According to RPBE on rescaled PBEsol geometries, the solute Mn on the (110) surface of tungsten (Im-3m) (referenced to substitutional Mn on a mid-terrace W site in the topmost layer, unreconstructed stepped (5 4 -1) with 11.6 Å terraces and step edges parallel to [1-11], one Mn every 8.2 Å along the step direction) (remark: not checked against measurements; a single point with large forces left, so relaxing it would change the energy) has a substitutional site energy at a step-edge W position of -0.26 eV, a relative energy of the solute on a first-layer W lattice site at the base of the step of 0.46 eV, a site energy of the solute adsorbed at the step, with a bulk reservoir for the extra tungsten atom of -0.31 eV and a relative energy of the adatom-on-terrace configuration (additional W atom taken at the bulk energy per atom) of 0.28 eV.
At the DD-PBE0 on HSE06 geometries level, the Nb_Zr-N_O complex in m-zirconia (charge -1, spin 1/2, on the O site with 4 Zr at a mean 2.21 Å, about C1 symmetry, nucleus: N with 1 Nb at 2.04 Å and 3 Zr at 2.14 to 2.21 Å, part of the defect, 2.04 Å from the atom with the most spin) shows an a_iso(¹⁴N) of -2.49 MHz, a ¹⁴N anisotropic hyperfine constant b (A∥ = a + 2b) of 0.70 MHz, an e²Qq/h (¹⁴N) of -0.74 MHz and a net unpaired spin inside the atomic Voronoi polyhedron of 0.009 electrons.